r2SCAN meta-GGA run on GaZrSe (space group P4/nmm) finished: magnetic moment per atom = 0.00 Bohr magnetons per atom
r2SCAN meta-GGA run on Hf3InGaB3 (space group P321) finished: magnetic moment per atom = 0.00 Bohr magnetons per atom
r2SCAN+U run on InVO3 (space group Pnma) finished: mass density = 6.54 g/cm^3, ΔE vs. competing phases = 56 meV per atom
HSE06+D3 run on SrAgCuSiSe4 (space group I-4) finished: V/N = 22.6 Å³/atom
a learned potential, on a structure that the potential relaxed and DFT didn't run on WMoN3 (space group P63mc) finished: mean atomic volume of the structure optimised with a machine-learned potential and not with DFT = 10.82 Å³/atom, E_f (MLIP energy and geometry, not DFT-relaxed) = 0.014 eV atom⁻¹, machine-learned force field energy above the hull of competing phases (MLFF-optimised geometry, not optimised by DFT) = 404 meV per atom
r2SCAN+rVV10 run on Ba3Sr2Sn4O13 (space group Cmcm) finished: incompressibility = 151 GPa
HSE06 hybrid DFT run on Li12UMo5O24 (space group P1) finished: formation enthalpy = -2.26 eV atom⁻¹
r2SCAN meta-GGA run on NaMnW2O8 (space group P-1) finished: incompressibility = 94 GPa
r2SCAN meta-GGA run on FeNi8Ga3 (space group Immm) finished: magnetic moment per atom = 0.00 Bohr magnetons per atom
r2SCAN meta-GGA run on TaW5Si2 (space group Pmma) finished: V/N = 15.2 Å³/atom
r2SCAN meta-GGA run on LaAl4 (space group Imma) finished: magnetic moment per atom = 0.00 Bohr magnetons per atom
a search for surface states (r2SCAN+rVV10) run on MgBe2Te3 (space group Cc) (remark: may differ on a face or cut of like energy) finished: calculated portion of the bandgap spanned by surface states = 0.20 eV, calculated extension of filled surface states into the gap from the valence band edge = 0.00 eV, calculated in-gap extent of unoccupied surface states below the bulk CBM = 0.20 eV
r2SCAN meta-GGA run on Cr2MnGeC6Te2 (space group P3m1) (remark: the magnetic order is undecided) finished: energy change from FM to the most stable non-FM ordering = -88 meV per magnetic atom
r2SCAN meta-GGA run on MgRhSi (space group Pnma) finished: mass density = 5.62 g/cm^3, ΔE vs. competing phases = -67 meV per atom, energy of cohesion = 4.69 eV atom⁻¹, total density of states (TDOS) at EF = 0.37 per eV per atom
r2SCAN+rVV10 run on Zr3Si3TeSe2 (space group Pmmn) finished: Wulff-shape surface energy Σγ_hkl A_hkl/ΣA_hkl = 0.61 J/m2, percentage of total facet area from the dominant form in the equilibrium morphology = 71 %, flatness of the equilibrium crystal habit = 5.17, elongation ratio of the Wulff shape = 1.06, Wulff crystal sphericity = 0.60, formation energy ΔEf for a 5 nm crystallite = -0.963 eV atom⁻¹
HSE06 hybrid DFT run on Ba2SnO4 (barium orthostannate) (space group P4/mmm) finished: calculated smallest direct band-gap energy Eg,dir = 3.21 eV
r2SCAN meta-GGA run on Ba2VN3 (space group Cmce) finished: mass density = 5.51 g/cm^3, ΔE vs. competing phases = -181 meV per atom, energy of cohesion = 5.14 eV atom⁻¹
r2SCAN+rVV10 run on LiCdZn7GaSe8S2 (space group P2/m) finished: mass density = 4.95 g/cm^3, ΔE vs. competing phases = 38 meV per atom, energy of cohesion = 3.13 eV atom⁻¹
r2SCAN+U run on KCrO2 (space group R-3m) finished: max. atomic moment = 2.49 Bohr magnetons, spontaneous magnetization = 0.00 T, energy change from FM to the most stable non-FM ordering = -2 meV per magnetic atom
r2SCAN meta-GGA run on Mo2GeC (space group P63/mmc) finished: formation enthalpy = -0.06 eV atom⁻¹
r2SCAN+rVV10 run on Cd2Al6Te11 (space group C2) finished: calculated E_gap = 2.00 eV
the study of adsorption in HSE06 (starting from r2SCAN+rVV10's structures) run on (010) Be2SnSiP4 surface (space group Pmn21), slab: large finished: ΔE_ads(CO) at the HSE06 level = -0.55 eV
r2SCAN meta-GGA run on Al4CO4 (aluminum tetraoxycarbide) (space group Cc) finished: mass density = 2.87 g/cm^3, ΔE vs. competing phases = 20 meV per atom, energy of cohesion = 6.20 eV atom⁻¹
DFT (PBEsol) run on MgGaAlSi10O24 (space group P1) finished: V/N = 20.7 Å³/atom